{"compound": "amorphous In-Ga oxide (In:Ga = 3:1)", "system": "In atom (neighbours O at 2.00, 2.04, 2.10 and 2.14 Å; nearest metal Ga at 3.25 Å; 2.12 Å from the defect) at an O vacancy (charge +2; the missing O was bonded to 3 In and 1 Ga; nearest metals In at 2.1 Å, In at 2.2 Å, In at 2.6 Å, Ga at 2.6 Å and In at 3.6 Å)", "method": "LAK ΔSCF on r²SCAN geometries", "remark": "not checked against measurements; a learned potential made the glass; without the cell's charged background, about 0.2 eV higher per unit of positive charge", "In 3d BE shift vs. mean In BE of the defect-free film [eV]": 0.43}
{"compound": "amorphous oxide of In and Ga in the atomic ratio 1:1", "system": "In atom (neighbours O at 2.00, 2.03, 2.06 and 2.09 Å; nearest metal Ga at 3.23 Å; 2.26 Å from the defect) at an O vacancy (charge +2; the missing O was bonded to 3 In and 1 Ga; nearest metals In at 2.3 Å, Ga at 2.4 Å, In at 2.6 Å, In at 2.8 Å and In at 3.8 Å)", "method": "LAK ΔSCF on r²SCAN geometries", "remark": "not checked against measurements; a learned potential made the glass; without the cell's charged background, about 0.2 eV higher per unit of positive charge", "In 3d BE shift vs. mean In BE of the defect-free film [eV]": 0.53}